Simulation summary

CrSeBr (space group P$\bar{3}$m1) / HSE06 / calculated least direct gap 2.27 eV
CaGeO$_2$(O$_2$) (space group Pmma) / r2SCAN / calculated least direct gap 3.43 eV
Ni(NH2SO3)2·4H2O (space group P-1) / HSE06 / calculated least direct gap 6.50 eV
FeRhO3 (space group P63/mmc) / r2SCANh / calculated least direct gap 1.75 eV / density 6.45 g/cm³ / energy above competing phases 33 meV/atom